Calculated properties

When SiBrI2 on Si-terminated hexagonal MoSi2(10-11) is calculated with rev-vdW-DF2 (remark: the surface itself rearranges), the shortest Si_ads–Si_surf distance is 2.37 angstrom, the shortest I-Si distance (adsorbate I, surface Si) is 2.88 angstrom, the shortest I-Mo distance (adsorbate I, surface Mo) is 2.91 angstrom, the Br–Si bond length in the adsorbate is 2.25 angstrom and the longest Si-I bond length in the adsorbate is 2.69 angstrom.